{"compound": "m-HfO2", "system": "pair made of Li in an interstitial position and Ca at the Hf position, charge 0, spin 1/2, about C1 symmetry, nucleus: Hf with 7 O at 2.07 to 2.17 Å, 2.07 Å from the atom with the most spin", "method": "PBEsol on HSE06 geometries", "remark": "this charge is never the stable one; the isotropic part lacks core polarization", "isotropic component of the ¹⁷⁷Hf hyperfine tensor [MHz]": -16.6, "axial part (A∥ − A_iso)/2 of the ¹⁷⁷Hf hyperfine tensor [MHz]": 0.58}